r²SCAN0 gives InLaCa2S4 (P2/m) (-2.4% biaxial strain in the (001) plane) a theoretical smallest direct gap of 1.795 eV.
HSE06 hybrid DFT predicts that Ga6CoLa (P4/mmm) has a density of states within about 0.2 eV of the Fermi level of 0.299 states/eV per atom.